{"formula": "decomposition of surface-bound BHI2 to surface-bound BHI and iodine adatom on Mo(321)", "xc": "optB88-vdW//rev-vdW-DF2", "remark": "the same calculation in rev-vdW-DF2 missed its lab check; no saddle, as the path falls straight to the products; further bonds break past the saddle", "E_a along the proposed path (from the adsorbed reactant) [eV]": 0.05, "top of the proposed energy profile, with the gas-phase reactant as the zero of energy [eV]": -1.38}
{"formula": "Si(001) surface with a 2×1 surface unit cell and Cl termination", "case": "reaction AsH3(g) + Cl* → AsH2* + HCl(g) (exchange with a surface group; the two bonds swap partners) at a surface Ge atom next to Ge, 2.36 nm² surface cell", "xc": "r²SCAN+rVV10", "remark": "not checked against measurements", "energy of adsorption before reaction, with negative values for bound states [eV]": -0.13, "energy of reaction between isolated reactants and isolated products [eV]": -0.03, "E(adsorbed products) − E(separated reactants), before desorption [eV]": 0.15}
{"formula": "non-crystalline Ga2O3", "case": "O atom (bonded to 3 Ga; 2.90 Å from the defect) at an O vacancy holding one H (charge +1; as H on metal; the missing O was bonded to 3 Ga; nearest metals Ga at 1.7 Å, Ga at 1.9 Å, Ga at 2.1 Å, Ga at 3.3 Å and Ga at 3.4 Å)", "xc": "r2SCAN", "remark": "such values missed their lab check; a learned potential made the glass", "¹⁷O quadrupolar coupling constant C_Q [MHz]": 5.90, "electric field gradient asymmetry parameter": 0.58}
{"formula": "H/Si(100)-(2×1) (1 ML, one H per dimer atom)", "case": "S atom (in F2S; bonded to 2 F, and to 2 Si of the surface) of reacted SF4 (split into F2S (on Si) and 2 × F (on Si)), at a coverage of 0.85/nm²", "xc": "r²SCAN ΔSCF on r²SCAN+rVV10 geometries", "remark": "its lab check passed, but had no case like this; other products may be lower; less sure, as electrons probably drifted into a level that the hole pulls down", "E_B(S 2p3/2) (adsorbate-free surface E_vac = 0, calibrated to one experimental line) [eV]": 169.04}
{"formula": "gaseous TiCl3(NEt2)", "case": "name: trichloro(diethylamido)titanium", "xc": "binary-encounter-Bethe (BEB) theory on Hartree-Fock orbitals with an ωB97M-V threshold", "remark": "not checked against measurements; Hartree-Fock's electronic state may differ from DFT's", "k_iz (Maxwellian, T_e = 2 eV) [m³/s]": 3.6e-16, "k_iz (Maxwellian, T_e = 3 eV) [m³/s]": 3.5e-15, "k_iz (Maxwellian, T_e = 5 eV) [m³/s]": 2.6e-14, "k_iz (Maxwellian, T_e = 10 eV) [m³/s]": 1.5e-13}
{"formula": "the reaction Co(tmeda)Cl2* + SiCl3* → Co(tmeda)Cl* + SiCl4* on Si-terminated CoSi2(111)", "case": "tmeda: tetramethylethylenediamine", "xc": "rev-vdW-DF2", "remark": "this method missed its lab check; close to its periodic image, so may depend on the cell's size; further bonds break past the saddle", "activation energy relative to the separately adsorbed reactants [eV]": 0.12}
{"formula": "gas-phase dissociative ionization e⁻ + AlMe2(tBu) → AlMe(tBu)⁺ + CH3 + 2 e⁻", "xc": "B2GP-PLYP-D3(BJ)//ωB97X-D3(BJ)", "remark": "not checked against measurements", "0 K thermochemical threshold energy [eV]": 9.38}
{"formula": "substitutional molybdenum on an tantalum site in a-Ta50N32O18", "case": "average over sites", "xc": "RPBE on r²SCAN geometries", "remark": "not checked against measurements; a learned potential made the glass; some hops differ from the host atom's; sites were chosen for an easy hop of the host's atom", "impurity–vacancy binding energy with a neighboring V_Ta (positive values mean attraction) [eV]": -0.34}
{"formula": "La2O3", "sg": "P-3m1, trigonal", "case": "A-type structure, in shear on (10-11) along [-12-10], other stresses relaxed", "xc": "r2SCAN", "remark": "the indices depend on the axes' setting, which may be turned 180° about c from the usual one", "shear force per unit deformed area at 21% shear strain [GPa]": 4.12, "shear force per unit deformed area at 24.5% shear strain [GPa]": 4.50, "shear force per unit deformed area at 28% shear strain [GPa]": 4.66, "shear force per unit deformed area at 31.5% shear strain [GPa]": 4.63, "shear force per unit deformed area at 35% shear strain [GPa]": 4.39}
{"formula": "fcc Al", "case": "vacancy-assisted diffusion of substitutional germanium on aluminum sites, path: the lowest for long-range travel", "xc": "PBEsol", "activation energy for migration [eV]": 0.65}
{"formula": "initially clean Ag(111) after adsorption of 4.6 Cl atoms per nm²", "case": "0.86 nm² surface cell", "xc": "rev-vdW-DF2//r²SCAN+rVV10", "remark": "r2SCAN+rVV10 missed its lab check on level shifts", "φ [eV]": 5.92, "ΔWF vs. unmodified surface [eV]": 1.18}
{"formula": "the reaction cyclo[CH2CH2CHCHCH]* → CpH* + H* on Si-terminated tetragonal MoSi2(112)", "xc": "harmonic transition-state theory on rev-vdW-DF2", "remark": "this method missed its lab check on barriers; the surface itself rearranges", "log10 k_f(200 °C) in s⁻¹": 5.4, "log10 k_f(300 °C) in s⁻¹": 7.0, "log10 k_f(400 °C) in s⁻¹": 8.1}